Zr$_{2}$InC (zirconium indium carbide) in R3m by HSEsol => electronic DOS in a window of about ±0.2 eV centered on the Fermi energy 0.207 states/eV per atom, avg. Fermi velocity v$_{F}$ 6.784 10⁵ m/s